Computed values

At the HSE06 level, a 2D sheet of rhodium aluminum chloride RhAlCl6 shows an ionization potential (IP) of 8.15 eV.
According to LDA, the (110) facet of Nb-Mn-Co-Ga compound NbMnCoGa (space group #216) (6.2 Å thick film) has a computed band gap of 0.00 eV.
According to PBEsol+DMFT, a neutral Mn vacancy in Na2MnNiO4 (space group P2/m) (32-atom cell) has a largest long-lived d-shell local moment in the paramagnetic state of 2.933 μ_B and a largest instantaneous d-shell magnetic moment of 3.130 μ_B.
At the BEEF-vdW level, the (100) surface of TaNb6Ru7 (space group C2/m) (9.2 Å film) (remark: doubtful: it includes the strain energy of another functional's geometry) shows a specific surface energy of 2.65 J/m².
At the HSE12s level, the (100) facet of Ta-Co compound Ta5Co (space group #12) (4.8 Å thick film) shows a total magnetic moment per atom of 0.46 μB per atom.
At the r²SCAN+SOC level, the (110) facet of Zr-Pt-Cu compound Zr4PtCu (space group #123) (4.6 Å thick film) (remark: doubtful: it includes the strain energy of another functional's geometry) shows a specific surface energy of 1.74 J/m².
According to PBEsol+D3(BJ), Hg1 Mg1 Se1 Te3 Zn2 (space group #6) has an effective mass of electrons of 0.07 m₀.
According to vdW-DF2, the (10-10) facet of Ba-Ca-Pd compound BaCa3Pd (space group #194) (21.1 Å thick film) (remark: doubtful) has a D(E) averaged from about 0.2 eV below to about 0.2 eV above EF of 0.943 states/eV per atom.
According to r²SCAN, the Co-Ni-Cu compound CoNiCu6 (space group #160) has a heat of formation of 0.02 eV atom⁻¹.
According to HSE06+D3, a sheet of NbSe2I2 (space group C2/m) (1 layer) has an ionization potential (IP) of 5.79 eV.
According to optPBE-vdW, the lanthanum iron germanide LaFe3Ge2 (space group #194) has a D(E) averaged from about 0.4 eV below to about 0.4 eV above EF of 0.827 states/eV per atom, a spin polarisation near the Fermi level of -21.09 % and a largest atomic spin magnetic moment of 2.406 μ_B.
According to LDA, the (010) surface of Ga2Ge2O7 (space group P21/c) (14.6 Å film) has an ionization potential (IP) of 8.01 eV.
According to r²SCAN, a neutral In vacancy (VIn) in Mg-Ni-In compound Mg2Ni3In (space group #194) (relative to the pure elements, supercell of 36 atoms) has a formation energy of 2.13 eV.
According to PET-OMat-S (machine-learned potential), Al substituting for Ga in AgGaO2 (space group Pna21) (1 in 8) has a substitution energy E_sub of -2.92 eV.
At the LDA level, Ga at the Ge position (GaGe) in tantalum manganese germanide TaMn2Ge (space group #123) (25% Ga-doped) shows a D(E) averaged from about 0.4 eV below to about 0.4 eV above EF of 0.903 states/eV per atom, a spin polarisation near the Fermi level of -42.53 %, a net spin magnetisation per cell of 4.499 μ_B and a largest atomic spin magnetic moment of 0.631 μ_B.
According to GGA-PBEsol, N at the O position (NO) (site 4 of 4) in barium niobium oxide Ba2Nb5O9 (space group #123) (sublattice concentration 1/18) has a D(E) averaged from about 0.4 eV below to about 0.4 eV above EF of 0.230 states/eV per atom.